Simulation summary

crystal & case & theory & remark & result \\
\hline
1,3-CHD* → cyclo[CH2CHCHCHCHCH]* + H* on the Ru(10-11) surface & chd: 1,3-cyclohexadiene & r2SCAN+rVV10//rev-vdW-DF2 & the same calculation in rev-vdW-DF2 missed its lab check & activation barrier from the adsorbed reactant 0.03 eV; energy of the transition state relative to the gas-phase reactant -3.15 eV \\
H-transfer step from adsorbed MoHO2Br to the Mo(110) surface, MoHO2Br* → MoO2Br* + H* & - & rev-vdW-DF2 & this method missed its lab check & activation barrier from the adsorbed reactant 0.43 eV \\